Simulation summary

Hg substituting for In in MgLa3Pt2AuIn2 (space group Amm2) (1 in 8) was studied in r2SCAN+D3(BJ)-ATM (remark: doubtful: it includes the strain energy of another functional's geometry), where its substitutional energy equals 0.23 eV.
Pb substituting for Sb (5-fold site) in Sr2MgIr4Sb3 (space group P-4m2) (1 in 12) was studied in r2SCAN+SOC (remark: doubtful: it includes the strain energy of another functional's geometry), where its substitutional energy equals 1.13 eV.
Within optPBE-vdW, the point defect Mn_Fe in Ta3FeS6 (space group P6322) (substitution level 1/4) (remark: doubtful: it includes the strain energy of another functional's geometry) is found to have a substitutional energy of -0.71 eV.
Within LDA, the point defect Fe_Pt in PtAg3 (space group Pm-3m) (substitution level 1/8) (remark: doubtful: it includes the strain energy of another functional's geometry) is found to have a substitutional energy of 1.52 eV.